Computed values

- alpha-Al2O3 (R-3c), Ga on Al's site next to La on Al's site, charge +1, spin 1/2, about C1 symmetry, nucleus: O with 4 Al at 1.86 to 1.99 Å, 2.52 Å from the atom with the most spin: r²SCAN on HSE06 geometries quadrupole coupling eQVzz/h of ¹⁷O 1.84 MHz, net spin on the atom (in its Voronoi cell) 0.051 electrons